Simulation summary

According to PBEsol+SOC, a (111)-oriented film of Sc3Al (about 10 Å thick) has an electronic density of states near the Fermi level (within about 0.2 eV) of 1.544 states/eV per atom.
According to HSE06, wurtzite indium antimonide (11-20) (4.6 Å film) has a valence band maximum below the vacuum level of 5.4 eV. As measured, InSb (F-43m) has an ionisation energy of 4.8 eV (photoemission threshold).
According to HSE03, zinc silicon nitride (11-20) (R3m, #160) (9.2 Å film) has a calculated E_gap of 2.1 eV.
According to PBE, IrSbS (100) (Pmn21, #31) (5.8 Å film) has a work function φ of 5.0 eV.